Formula; Symmetry; Theory; B0 [GPa]; experimental value
Li16Cu5Al11; No. 115; r²SCAN; 55; -
Sr2EuMgSi2O8; P-3; r²SCAN; 108; -
ZrCoP; No. 62; GGA-PBEsol; 214; -
Ta3WRe2C; No. 227; r²SCAN; 301; -
Ni3As2Se; No. 194; r²SCAN; 139; -
Hf3Co2Cu2Sb4; P-4m2; r²SCAN; 118; -
Cs2BiSb; No. 4; r2SCAN+rVV10; 13; -
brookite TiO2; No. 61; r²SCAN; 216; TiO2 (rutile, P42/mnm): bulk modulus 215 GPa